Q: What does PET-OMat-S (machine-learned potential) give for Ni8ZnHg5Ge2 [Amm2] (remark: doubtful: the cell and its end members may not have kept one structure)?
A: The ΔE_mix vs. I4/mmm Ni4Zn3Ge and I4/mmm Ni4Hg3Ge is 25.37 meV per atom.

Q: What does PET-OMat-S (machine-learned potential) give for Ni8Zn3Hg3Ge2 [Amm2, no. 38] (remark: doubtful: the cell and its end members may not have kept one structure)?
A: The ΔE_mix vs. I4/mmm Ni4Zn3Ge and I4/mmm Ni4Hg3Ge is 50.88 meV per atom.

Q: What does r2SCAN give for Ni8Zn5HgGe2 [Cmmm, no. 65] (remark: doubtful: the cell and its end members may not have kept one structure)?
A: The ΔE_mix vs. I4/mmm Ni4Zn3Ge and I4/mmm Ni4Hg3Ge is 37.43 meV per atom.